amorphous InGaZnO4 (cooled at 270 K/ps), O atom (bonded to 1 In, 1 Ga and 2 Zn; to 2 In and 2 Zn without the defect; 3.44 Å from the defect) at interstitial H (charge +1; as a hydroxyl; nearest metals Zn at 2.3 Å, In at 2.6 Å, Ga at 2.6 Å, Zn at 2.7 Å and In at 3.0 Å) by r²SCAN (remark: not checked against measurements; a learned potential made the glass; without the cell's charged background, about 0.2 eV higher per unit of positive charge; with the core hole its sign may differ) -> initial-state O 1s binding-energy shift (relative to its element's mean in the defect-free film) 0.41 eV, initial-state O 1s binding-energy shift (relative to the same atom without the defect) 0.68 eV
YNiGe in Pnma, No. 62, after r2SCAN structural relaxation, unit cell with b < a < c by PBEsol -> ballistic conductance per area (across the (001) plane) 0.377 ×10¹⁵ S/m², ballistic conductance per area (across the (100) plane) 0.425 ×10¹⁵ S/m², ballistic conductance per area (across the (010) plane) 0.586 ×10¹⁵ S/m², ballistic conductance per area (across the (110) plane) 0.543 ×10¹⁵ S/m², ballistic conductance per area (across the (101) plane) 0.409 ×10¹⁵ S/m², ballistic conductance per area (across the (011) plane) 0.550 ×10¹⁵ S/m²
Si–H bond-breaking reaction of Si(GeH3)F2–H, a cluster model for SiGe, with OH⁻(aq), associative pathway, 3 additional explicit waters, etchant concentration 1 mol/L by LC-ωPBE-D3(BJ)/SMD//B3LYP-D4 (remark: this method missed its lab check; no saddle was found, so a constrained structure stands in for it) -> Gibbs energy of the first transition state relative to the separated reactants (Si-O forms and H transfer, 25 °C) 41.8 kJ/mol
isolated Na⁰–Rb⁰ atom pair, lowest electronic state found, relative to the separated-atom limit by scalar-relativistic LDA (remark: not checked against measurements) -> interaction energy (0.5 Å apart) 852.5 eV, interaction energy (0.6 Å apart) 497.7 eV, interaction energy (0.7 Å apart) 293.2 eV, interaction energy (0.8 Å apart) 179.5 eV, interaction energy (0.9 Å apart) 115.9 eV, interaction energy (1 Å apart) 78.48 eV
regular Hf-O bond near the a-HfO2/a-InGa3Zn2O8 interface, 1.7 Å into the amorphous HfO2 from interface 1, total charge 0, reaction: Hf-O + H2 → Hf-H + H-O by HSE06 + transition-state theory with a kT/h prefactor (remark: one path at one site in one model; not checked against measurements) -> log10 of the zero-point-corrected forward rate per second (at 125 °C) -3.4, log10 of the zero-point-corrected forward rate per second (at 400 °C) 3.5, log10 of the zero-point-corrected reverse rate per second (at 125 °C) 5.7, log10 of the zero-point-corrected reverse rate per second (at 400 °C) 8.9
polar orthorhombic (Pca21) HfO2 with Er on 6.25% of the cation sites and compensating vacancies on 1.56% of the O sites, (001) film at -2% biaxial strain, one quasi-random Hf30Er2O63 cell, single domain, axis 1 the long one and 3 along the polarization as counted from fluorite by r²SCAN (remark: not checked against measurements) -> piezoelectric constant d33,f of a clamped film (along its normal) -1.50 pm/V
gas-phase dissociative electron attachment e⁻ + VCl3(SMe) → VCl2(SMe) + Cl⁻ by r2SCAN-D4//ωB97X-D3(BJ) (remark: not checked against measurements) -> thermochemical threshold energy at 0 K 0.14 eV
NiSi2 in Fm-3m, No. 225, randomly placed Ni vacancies, 5.8 defects per 100 lattice sites, i.e. 17% of the Ni sublattice by PBEsol -> density of states at the Fermi level 0.31 states/(eV atom)
zinc-blende Si0.5Ge0.5 in F-43m, No. 216, V_Si defect, ordered alloy, ground-state structure in each charge state by HSE06 (remark: the spin is unsure; not checked against measurements) -> lowest principal value of the elastic dipole (positive if it expands the crystal) (charge 0) -15.3 eV, middle principal value of the elastic dipole (positive if it expands the crystal) (charge 0) -15.3 eV, highest principal value of the elastic dipole (positive if it expands the crystal) (charge 0) 1.9 eV
bare Rh(111), surface Rh atom (bonded to 2 H and 9 Rh; 0.2 Å above the adsorbate-free surface's top heavy atom) beside intact adsorbed H2, coverage 1.01 per nm² by r2SCAN on r2SCAN+rVV10 geometries (remark: partly dissociated, with a bond stretched by over 18%; at best metastable, as a reacted form is lower) -> Bader charge of Rh (ground state) -0.04 e, Bader charge of Rh (with the core hole, counting its charge) -0.15 e
AlN(0001), with NH2 on three in four of the top Al atoms and NH3 on the rest, carrying the product of N-H* + RuO4 → N-RuO3(OH)*, reaction RuO3(OH)* + H2 → RuHO2(OH)2*, surface cell area 1.00 nm² by r2SCAN+rVV10 (remark: the polar slab has an unscreened field; the reference surface relaxed to a lower form; the surface rearranged as it relaxed) -> H-O distance at the transition state (a bond that the reaction forms) 1.26 Å, Ru-H distance at the transition state (a bond that the reaction forms) 1.97 Å, H-H distance at the transition state (a bond that the reaction breaks) 1.01 Å, lower bound on the transition state's imaginary frequency 1824 cm-1
gaseous Co(NH2)⁺, quartet, cation of: amidocobalt by ωB97X-D3(BJ) -> Hirshfeld charge on the Co atom 0.87 e, Hirshfeld charge on the amido ligand 0.13 e, Hirshfeld spin population on the Co atom 2.47, Hirshfeld spin population on the amido ligand 0.53
Σ9 [1-10] ATGB with (552) and (-1-12) boundary planes in Cu (fcc) by PBEsol (remark: not checked against measurements; may depend on the cell's size) -> work of separation 2.92 J/m²
Wulff shape of non-polar orthorhombic (Pbcn) ZrO2, with water at a chemical potential of -1.5 eV from a free molecule's energy at 0 K, built from the faces (001), (010), (011), (100), (101), (110), (111) by r2SCAN+rVV10 (remark: not checked against measurements; the Pbcn crystal isn't quite a minimum) -> area share of the (110) faces 32 %, area share of the (111) faces 47 %, area share of the (010) faces 0.0 %, area share of the (100) faces 3 %, area share of the (001) faces 9 %, area share of the (101) faces 8 %
CrB-type CaSi, single-crystalline, (100) top surface, in-plane current with I ⟂ [001], specularity parameter p = 0 at all surfaces by r2SCAN + a Boltzmann size-effect model (remark: not checked against measurements; its bulk resistivity comes from a calculation that missed its lab check) -> square-wire resistivity at 295 K (5 nm wide) 181 μΩ cm, square-wire resistivity at 295 K (10 nm wide) 123 μΩ cm, square-wire resistivity at 295 K (20 nm wide) 93.2 μΩ cm
reaction Ru(C2H5)Cp(CO)2(g) + 7 HCOOH(g) → Ru(s) + 16 CO(g) + 12 H2(g) by ωB97M-V with measured sublimation enthalpies (remark: this method missed its lab check) -> reaction enthalpy at 298 K 11.67 eV